Calculated properties

crystal	functional	density of states within about 0.2 eV of the Fermi level [states/eV per atom]	mean Fermi velocity [10⁵ m/s]
AlB2-type ThSi2	PBEsol	0.519	6.126